Calculated properties

RuAgO4 [C2/c], Mn substituting for Ru, 1 in 4
functional: r2SCAN meta-GGA
electronic density of states near the Fermi level (within about 0.4 eV): 0.420 states/eV per atom

V₄InGaC₂ [P6̄m2]
functional: r2SCAN+rVV10
electronic density of states near the Fermi level (within about 0.2 eV): 0.589 states/eV per atom

CaCu₂Al (112̄0) surface [R3m], 10.4 Å thick film
functional: rev-vdW-DF2
electron work function: 4.0 eV

Zr4RuAlC2 [P-6m2]
functional: HSE06 hybrid DFT
electronic density of states near the Fermi level (within about 0.4 eV): 0.437 states/eV per atom

Sc2RhGa3 [P63/mmc], Cd substituting for Ga, 1 in 18
functional: DFT (PBEsol)
substitution energy: 1.0 eV

MgHfPt₂Sb₂ [I4̄2d]
functional: SCAN+rVV10
remark: doubtful: it includes the strain energy of another functional's geometry
ΔEf: -1.1 eV atom⁻¹

Sr₂CoReO₆ (010) surface [P2₁/c], 11.0 Å thick film
functional: r2SCAN meta-GGA
remark: not the ground state; doubtful
electron affinity (EA): 4.4 eV

LaYInGa, film, in (110) orientation,, thickness ≈ 8 Å, Pb substituted for the outermost In
functional: rev-vdW-DF2
electron work function: 3.8 eV

CaGaAlS₄ [C2/c], Zn replacing Ga (Zn_Ga), sublattice concentration 1/6
functional: DFT (PBEsol)
remark: doubtful: the moment doesn't fit the electron count, so bands are partly filled on this k-mesh
cell spin magnetic moment: 0.508 Bohr magnetons
highest spin moment of any atom: 0.072 Bohr magnetons

PtPdZn₄ (100) surface [C2/m], 8.1 Å thick film
functional: r2SCAN meta-GGA
⟨dNN⟩: 2.616 Å
separation of the film's two opposite outermost atomic planes: 6.561 Å
smallest interatomic separation: 2.607 Å

CaMgAu₂ (110) surface [P4/mmm], 7.2 Å thick film
functional: HSE06 hybrid DFT
remark: doubtful
electronic density of states near the Fermi level (within about 0.2 eV): 0.524 states/eV per atom

PdAg [P-6m2], (11-20) surface, 8.4 Å film
functional: r2SCAN meta-GGA
remark: doubtful
electronic density of states near the Fermi level (within about 0.2 eV): 0.710 states/eV per atom